compound & symmetry & functional & remark & formation energy per atom [eV atom⁻¹] \\
\hline
Mg3Ga2O6 & R3m & r2SCAN+rVV10 & doubtful: it includes the strain energy of another functional's geometry & -2.57 \\
ZrPtZn & P$\bar{6}$2m & SevenNet-0 (machine-learned potential) & - & -0.82 \\
LaAu$_4$Ag$_2$ & I4/mmm & DFT (PBEsol) & - & -0.42 \\
Hf$_2$Ge$_2$SeS & P4mm & r2SCAN+SOC & - & -1.10 \\
Mg$_6$Ir$_2$Cu & P$\bar{3}$m1 & HSE06 hybrid DFT & - & -0.28 \\
Sc4PdAu3Ag4 & Imm2 & r2SCAN meta-GGA & - & -0.63 \\
CaPb$_4$Se$_3$S$_2$ & Cm & DFT (PBEsol) & - & -0.85 \\
InLaTe$_2$ & R3m & MACE-MPA-0 (machine-learned potential) & - & -1.07 \\